{"compound": "isolated H⁰–Pd⁰ atom pair", "system": "spin-polarized (unrestricted), lowest state found", "method": "scalar-relativistic r²SCAN", "twice the total spin projection (2S_z) at 0.6 Å": 1, "twice the total spin projection (2S_z) at 0.7 Å": 1, "twice the total spin projection (2S_z) at 0.8 Å": 1, "twice the total spin projection (2S_z) at 0.9 Å": 1, "twice the total spin projection (2S_z) at 1 Å": 1, "twice the total spin projection (2S_z) at 1.1 Å": 1}
{"compound": "gas-phase reaction IrH(CO)4 → IrH(CO)3 + CO", "method": "a collision-limit estimate on ωB97M(2)//PBE0-D3(BJ) with Lindemann falloff", "remark": "not checked against measurements", "log10(k_max / s⁻¹) at 300 °C in 100 Pa N2, with k_max an upper bound on the rate constant": 5.0}
{"compound": "the fcc Rh(111) / about 10 Å of melt-quenched TiN / fcc Rh(111) junction", "system": "the lowest in energy of 3 small samples, listed from the bottom up, close-packed rows parallel, the two leads twinned", "method": "r²SCAN + Landauer transport", "remark": "this method missed its lab check on sharp joins of pure metals; a learned potential made the glass; the film is partly ordered; it has moments that may be an artifact", "RA [fΩ m²]": 5.29, "R̄ [%]": 92.2, "G/A (Landauer) [×10¹⁵ S/m²]": 0.1740}
{"compound": "Cu2O(100) with a bridging OH density of 5.6 nm⁻², as a model of the native oxide on Cu", "system": "bis(ethylcyclopentadienyl)ruthenium adsorbed on a full inhibitor layer of butanethiol (bound by BuSH + OH* → C4H9S* + H2O; 5.6 per nm²), less one molecule per cell,, 1.43 nm² supercell", "method": "transition-state theory on r²SCAN+rVV10", "remark": "not checked against measurements; with estimated vibrations", "k_B T² d ln k_des/dT for molecular desorption at 250 °C [eV]": 0.60, "log10 of the pre-exponential factor for molecular desorption in s⁻¹ at 250 °C": 18.2, "base-10 logarithm of the rate constant for desorption of the intact molecule in s⁻¹ at 150 °C": 11.1, "base-10 logarithm of the rate constant for desorption of the intact molecule in s⁻¹ at 250 °C": 12.5}
{"compound": "CNC(CH3)NC(ads) → CNC(CH2)NC(ads) + H(ads) on the Co(0001) surface", "method": "rev-vdW-DF2", "remark": "this method missed its lab check", "forward activation barrier from the adsorbed reactant [eV]": 1.38}
{"compound": "Mo(N(CH3)2)3 adsorbed on Mo/N-terminated β-Mo2N(001)", "method": "optB88-vdW//rev-vdW-DF2", "remark": "the same calculation in rev-vdW-DF2 missed its lab check", "formation energy (reference phases: Mo(s), CH4(g), NH3(g), H2(g)) [eV]": 2.49}
{"compound": "diamond cubic elemental silicon", "system": "indium at a substitutional site adjacent to a monovacancy, N↑ − N↓ equivalent to 0 μB at q = +1 and 1 μB at q = 0", "method": "HSE", "remark": "it has rearranged away from the named sites; such values missed their lab check", "emission FWHM at 0 K for electron capture in charge state +1 [eV]": 0.06, "emission linewidth at 0 K for hole capture by the 0 charge state [eV]": 0.07}
{"compound": "thermal ALD TaSi2 film grown on the Si-terminated (10-12) face of TaSi2 by pulsing Ta(C5H5)(CO)4 first and SiH3CH3 second", "system": "doses: 10 Pa for 2 s then 100 Pa for 10 s, with 5 s purges", "method": "a mean-field microkinetic model on optB88-vdW//rev-vdW-DF2 (worse than guessing on published processes)", "remark": "this model missed its lab check; the model has no sink for the precursor's carbon, so any that stays limits growth; saturation is unsure, as dense layers rebuild the surface; no growth of TaSi2, with solid TaC favoured; that may be false, as this functional puts deposition too far uphill", "net Si deposition per ALD cycle at 100 °C [atoms/nm²]": 0.00, "net Ta deposition per ALD cycle at 100 °C [atoms/nm²]": 0.00}
{"compound": "free-standing (111) slab of polar orthorhombic (Pca21) ZrO2 with 10 cation layers", "system": "polar axis ∥ c, adsorbate-free", "method": "r²SCAN+rVV10", "remark": "not checked against measurements; the k-mesh can miss a band edge", "ionisation energy of the positively polarised face [eV]": 3.87, "IE of the P⁻ face [eV]": 7.17, "E_vac − E_CBM at the positive polar face [eV]": 2.84, "E_vac − E_CBM at the negative polar face [eV]": 6.14, "calculated band gap (counting any surface states) [eV]": 1.03}
{"compound": "one adsorbed P atom on an Cu(100) substrate", "method": "r²SCAN+rVV10", "remark": "not checked against measurements", "ΔE_ads from the free atom (negative = exothermic) [eV]": -4.741}
{"compound": "bixbyite indium sesquioxide", "system": "oxygen-site sulfur, N↑ − N↓ equivalent to 1 μB at q = +1 and 0 μB at q = 0", "method": "DD-r²SCAN", "remark": "one charge is never the lowest (negative U); the host also self-traps holes; such values missed their lab check", "emission linewidth at 0 K for hole capture by the 0 charge state [eV]": 0.37}
{"compound": "clean surface of amorphous HfO2", "system": "reaction Hf* + TiCl4(g) → [1 Ti in Hf's place]* + HfCl4(g) at a top Hf atom (originally bonded to 5 O), 1.19 nm² surface cell", "method": "RPBE//r²SCAN+rVV10", "remark": "not checked against measurements; one patch of a glass that a learned potential made", "conversion reaction energy [eV]": 0.07}
{"compound": "amorphous indium-zinc oxide (1:3 In:Zn)", "system": "Zn atom (bonded to 4 O; 3.97 Å from the defect) at interstitial H (charge -1; as H on metal; nearest metals Zn at 1.7 Å, Zn at 1.7 Å, Zn at 2.9 Å, In at 2.9 Å and Zn at 3.1 Å)", "method": "r²SCAN", "remark": "such values missed their lab check; a learned potential made the glass; usually not the lowest form at this charge", "⁶⁷Zn quadrupole coupling constant (C_Q) [MHz]": 31.3, "asymmetry parameter η of the electric field gradient tensor": 0.32}
{"compound": "antipolar Pbca-Hf0.5Zr0.5O2 with 6.25% of the host cations replaced by lanthanum and 1.56% of the oxygen sites left vacant to compensate", "system": "Hf15Zr15La2O63 SQS supercell, one configuration, matched to the polar phase's (001) plane at -2% biaxial strain, own lowest-energy orientation", "method": "DFT-LDA", "remark": "not checked against measurements", "energy above the polar Pca2_1 film [meV per formula unit]": -38.1}
{"compound": "amorphous indium gallium zinc oxide with an atomic ratio of In:Ga:Zn = 2:1:1", "system": "O atom (neighbours Zn at 1.96 Å (which has 4 O), In at 2.09 Å (6 O), In at 2.10 Å (6 O)), defect-free quenched configuration #2", "method": "r²SCAN ΔSCF", "remark": "not checked against measurements; a learned potential made the glass", "oxygen 1s core-level binding energy minus its mean value in the film without defects [eV]": -0.66}
{"compound": "isolated Sr⁰–Cd⁰ atom pair", "system": "spin-polarized (unrestricted), lowest state found", "method": "scalar-relativistic r²SCAN", "total spin squared ⟨S²⟩ at an interatomic distance of 0.3 Å": 2.07, "total spin squared ⟨S²⟩ at an interatomic distance of 0.35 Å": 2.02, "total spin squared ⟨S²⟩ at an interatomic distance of 0.4 Å": 0.83, "total spin squared ⟨S²⟩ at an interatomic distance of 0.45 Å": 6.02, "total spin squared ⟨S²⟩ at an interatomic distance of 0.5 Å": 2.01, "total spin squared ⟨S²⟩ at an interatomic distance of 0.6 Å": 6.01}
{"compound": "InGaZnO4 in a low-density amorphous state at 5.53 g/cm³", "system": "O atom (neighbours Ga at 1.83 Å (which has 4 O), Ga at 1.87 Å (3 O), Zn at 1.90 Å (4 O); 3.48 Å from the defect) at an O vacancy (charge 0; the missing O was bonded to 3 In and 1 Ga; nearest metals In at 1.5 Å, Ga at 1.8 Å, In at 2.6 Å, In at 2.7 Å and Ga at 3.2 Å)", "method": "r²SCAN with half a core hole", "remark": "such values missed their lab check; a learned potential made the glass; includes a lasting rearrangement of the glass", "O K-edge XAS onset shift vs. the same atom in the defect-free structure [eV]": -0.22, "change in oxygen K-edge X-ray absorption centroid energy from that of the same atom without the defect [eV]": 0.12}
{"compound": "amorphous silicon oxycarbide with 9% C and no H (modelled as Si42C10O64)", "system": "reaction Si-O + H2 → Si-H + H-O of one molecule with one Si-O bond, at one 1.67 Å bond picked for a low transition state, with the attacked Si bonded to 4 O, and the leaving O to 2 Si at an angle of 158° to the bond, with the molecule beside it, before it reacts", "method": "r²SCAN+rVV10", "remark": "the glass is a bond-switching model", "internuclear distance r between the attacked silicon and the leaving oxygen [Å]": 1.67, "d(Si–H) between the attacked atom and the attacking atom from the molecule [Å]": 3.58, "distance d(H–H) between the molecule's attacking atom and the atom being transferred [Å]": 0.75, "O(leaving)–H(transferred) distance [Å]": 3.32}
{"compound": "NH2-covered Si-terminated C54-TiSi2(111)", "system": "surface cell area 1.36 nm²", "method": "rev-vdW-DF2", "remark": "not checked against measurements; the surface itself rearranges; may be far too high, as forms that rebuild the surface were set aside", "adsorbate formation energy averaged over the layer, 11.7 nm⁻², with chemical potentials set by NH3(g) and H2(g) [eV]": -0.49, "adsorbate formation energy averaged over the layer, 13.2 nm⁻², with chemical potentials set by NH3(g) and H2(g) [eV]": -0.42, "adsorbate formation energy averaged over the layer, 15.4 nm⁻², with chemical potentials set by NH3(g) and H2(g) [eV]": -0.24}
{"compound": "monoclinic B4C (tetraboron carbide)", "space_group": "Cm, No. 8", "system": "carbon-site hydrogen, site 2a, first coordination shell 4 × B, average site–B distance 1.56 Å", "method": "HSE", "remark": "this method missed its lab check on levels", "emission FWHM at room temperature for electron capture in charge state 0 [eV]": 0.56}
{"compound": "Si(CH3)2(OC(CF3)(CHC(CF3)(O))) adsorbed on Ir(111)", "method": "RPBE//rev-vdW-DF2", "remark": "the same calculation in rev-vdW-DF2 missed its lab check", "ΔE_f (references: CH4(g), SiH4(g), H2O(g), HF(g), H2(g)) [eV]": 11.50}
{"compound": "hexagonal ZnO (zinc monoxide)", "space_group": "P6_3mc, No. 186", "system": "substitutional Co solute on the Zn site at the (0001) deformation fault (I2), in the q = 0 charge state", "method": "HSE06 on r²SCAN geometries", "remark": "not checked against measurements", "segregation energy at the site closest to the fault plane (negative = bound) [eV]": -0.005}
{"compound": "Σ3 (22-1)/(001)[1-10] asymmetric tilt GB in B1-TiC", "method": "GGA-PBEsol", "remark": "not checked against measurements", "grain boundary formation energy [J m-2]": 2.207}
{"compound": "gas-phase dissociation Hf(MeCp)(NMe2) → Hf(NMe2) + MeCp", "method": "B2GP-PLYP-D3(BJ)//ωB97X-D3(BJ)", "remark": "not checked against measurements; a ground state's spin is unsure", "BDE(0 K) [eV]": 4.21}
{"compound": "reaction 3/2 RhSi(s) + Rh(CH2CHCH2)3(g) → 1/2 Rh5Si3(s) + 21/4 C(s) + 15/4 CH4(g)", "method": "optB88-vdW//rev-vdW-DF2", "remark": "this method missed its lab check, putting depositions too far uphill", "ΔE_elec of reaction [eV]": -5.79, "reaction Gibbs energy at 200 °C with all gaseous species at partial pressures of 1 bar [eV]": -7.53, "reaction Gibbs energy at 300 °C with all gaseous species at partial pressures of 1 bar [eV]": -7.86, "reaction Gibbs energy at 400 °C with all gaseous species at partial pressures of 1 bar [eV]": -8.18}
{"compound": "methylated amorphous SiO2 with 2.8 Si-CH3/nm² and 1.4 OH/nm² (model of SiOCH)", "system": "reaction RuCpEt(CO)2 → Ru(C5H5)Et(CO)* + CO (RuCpEt(CO)2 = dicarbonyl(cyclopentadienyl)(ethyl)ruthenium) at a full inhibitor layer of (dimethylamino)trimethylsilane (bound by SiMe3(NMe2) + H* → SiC3H9* + C2H7N; 0.7 per nm²), 1.45 nm² supercell", "method": "optB88-vdW//r²SCAN+rVV10", "remark": "not checked against measurements; one patch of a glass that a learned potential made; the slab may have a lower form", "energy of the adsorbed products relative to the separated reactants [eV]": 1.19}
{"compound": "Sc adatom on ScAl(100) (CsCl-type, Al-terminated)", "system": "most stable bulk-truncated termination", "method": "r²SCAN + transition-state theory with r²SCAN vibrations", "remark": "this method missed its lab check on pure metals' adatoms; its lowest form is Sc on Al's site plus Al adatom; uses lower magnetic states in which it wasn't relaxed", "log10[D_defect (cm²/s)] at T = 300 °C": -9.7, "log10 [δ_sD_s (cm³/s)], 100 °C, stoichiometric compound": -29.4, "log10 [δ_sD_s (cm³/s)], 300 °C, stoichiometric compound": -22.5, "log10 [δ_sD_s (cm³/s)], 400 °C, stoichiometric compound": -20.5}
{"compound": "gas-phase dissociative ionization e⁻ + As(SiMe3)Cl2 → As(SiMe3)Cl + Cl⁺ + 2 e⁻", "method": "r²SCAN-D4//ωB97X-D3(BJ)", "remark": "not checked against measurements", "thermochemical reaction threshold ΔE(0 K) [eV]": 16.27}
{"compound": "H3PO4-promoted Si–N hydrolysis of the silicon nitride model cluster Si(NHSiH3)(OH)2-NHSiH3 in water", "system": "microsolvated by 3 extra waters, 1 mol/L etchant, associative route", "method": "r²SCAN-D4/SMD//B3LYP-D4", "remark": "this method missed its lab check", "ΔG_RC relative to isolated reactants (T = 25 °C) [kJ/mol]": 14.8, "ΔG‡(TS1) vs. separated reactants (Si–O formation, 25 °C) [kJ/mol]": 46.5, "Gibbs free energy of the first intermediate (adduct) relative to the separated reactants at 25 °C [kJ/mol]": 29.0, "free energy of intermediate 2 (an adduct) with respect to the isolated reactants at 25 °C [kJ/mol]": 20.0, "ΔG‡ for H transfer via TS3 measured from the separated reactants at 25 °C [kJ/mol]": 26.6, "Gibbs free energy of the third intermediate (adduct) relative to the separated reactants at 25 °C [kJ/mol]": -1.7}
{"compound": "Si3Ge (P-4m2) with P on 2.08% of the Si sites (7.5×10²⁰ cm⁻³)", "system": "ordered alloy, periodic array of neutral dopants, site beside 4 Si, at the undoped r2SCAN lattice, site symmetry -42m, no spin-orbit coupling", "method": "HSE06 on r²SCAN geometries", "remark": "not checked against measurements; another form is close in energy, and other methods may prefer it", "E_F − E_C (rigid-band approximation, undoped host at the same electron concentration) [eV]": 0.404, "Fermi-level density of states N(E_F) for the same number of electrons in rigid host bands [per eV per cm³]": 4.1e+21}
{"compound": "an isolated pair of neutral S and Ca atoms", "system": "lowest electronic state found, relative to the separate atoms", "method": "scalar-relativistic Hartree-Fock", "remark": "not checked against measurements", "interaction energy at a separation of 1.6 Å [eV]": 8.965, "interaction energy at a separation of 1.8 Å [eV]": 3.050, "interaction energy at a separation of 2 Å [eV]": 0.012}
{"compound": "an O vacancy near the interface of monoclinic HfO2(001) on amorphous SiO2", "system": "0.8 Å into the monoclinic HfO2 from interface 2, at a site bonded to 2 Hf", "method": "HSE", "remark": "one site in one model", "total spin moment in charge state -1 [μB]": 1, "shortest Hf–Hf internuclear distance across the vacancy with defect charge q = -1 [Å]": 3.16, "peak single-atom spin from Hirshfeld population analysis, on Hf, in the -1 charge state [μB]": 0.47}